| Formula | Symmetry | Case | Method | Result |
|---|---|---|---|---|
| TiBiAl2O6 | R3 | neutral titanium vacancy, 40-atom host supercell | PBEsol | mean density of states in a window of roughly ±0.4 eV centred on E_F 0.000 states/eV per atom; total magnetic moment per cell 0.000 μ_B; maximum local spin moment 0.000 μ_B |
| MgZr4Cu | P4/mmm | aluminum-for-magnesium substitution, 1 in every 4 substituted | HSE06 | mean density of states in a window of roughly ±0.4 eV centred on E_F 0.673 states/eV per atom |
| Sc4Pd2CuGa | R-3m | neutral Pd-on-Sc antisite (8-fold site), 32-atom cell | PBEsol | mean density of states in a window of roughly ±0.4 eV centred on E_F 0.691 states/eV per atom |
| V3CrMoAl | I4/mmm | - | PBEsol | mean density of states in a window of roughly ±0.4 eV centred on E_F 0.871 states/eV per atom; modulus of rigidity (Hill average) 75.86 GPa; E_VRH 201.7 GPa; maximum zone-centre vibrational frequency of the computational cell 369.9 cm-1; E_mix (ref. V3Cr2Al and V3Mo2Al, both P4/mmm) 13.59 meV/atom; ν (Hill average) 0.329 |